Simulation summary

The (10-11) surface plane of ilmenite LiNbO3 (8.7 Å film) was studied in vdW-DF2, where its electron affinity equals 4.03 eV. Experiment gives LiNbO3 (R3c) an electron affinity of 1.5 eV.
The (11-20) surface plane of AsIn3P2 (No. 156) (6.3 Å film) was studied in PBEsol, where its electron affinity equals 4.63 eV.
Within LDA+SOC, the (11-20) surface plane of ordered GaP0.5As0.5 (No. 156) (7.8 Å film) is found to have an electron affinity of 4.10 eV.
Within PBEsol, the (110) surface plane of chalcopyrite BCuS2 (7.0 Å film) is found to have an electron affinity of 3.99 eV.
Within HSE06@PBE, the (100) surface plane of Al3PSb2 (No. 44) (8.4 Å film) is found to have an electron affinity of 3.97 eV.
Within PBEsol, a slab cut parallel to the (110) plane of N3Sc2Y (about 9 Å thick ({100} on the underlying cubic axes), with In for the outermost Y) is found to have an electron affinity of 3.80 eV.
Within LDA, a sheet of In2GaSe3 is found to have an electron affinity of 4.23 eV.
Within PBE+rVV10L, a two-dimensional structure of Janus SSeSn (1 layer) (remark: doubtful) is found to have an electron affinity of 5.39 eV.
Within r2SCAN+D3(BJ), the (11-20) surface plane of AlAs3Ga2 (No. 156) (4.0 Å film) is found to have an electron affinity of 3.65 eV.
Within HSE06@PBE, a two-dimensional structure of ordered SnS0.5Se1.5 (No. 8) (3 layers) (remark: doubtful) is found to have an electron affinity of 4.97 eV.
Within HSE06, a two-dimensional structure of BN is found to have an electron affinity of 1.00 eV.
Within r2SCAN+rVV10, the (010) surface of Sc2S3 (C2/m) (10.9 Å film) is found to have an electron affinity of 4.07 eV.
The (11-20) surface plane of ordered Mg0.75Zn0.25O (No. 166) (6.0 Å film) was studied in HSE06, where its electron affinity equals 2.87 eV.
Within HSEsol, the (11-20) surface of alpha-GeTe (R3m) (8.5 Å film) is found to have an electron affinity of 4.10 eV. In the lab, GeTe (R3m) shows an electron affinity of 4.2 eV (2e+20 carriers per cm³, from Al-Al2O3-GeTe junction, tunnelling).
The (110) surface of zinc-blende GaN (F-43m) (6.4 Å film) was studied in LDA, where its electron affinity equals 4.47 eV. Experiment gives GaN (wurtzite, P63mc) an electron affinity of 4.1 eV (298 K).
The (001) surface plane of rutile O2Ti (4.4 Å film) was studied in revPBE, where its electron affinity equals 3.80 eV. Experiment gives O2Ti (rutile, P42/mnm) an electron affinity of 3.9 eV (approximate).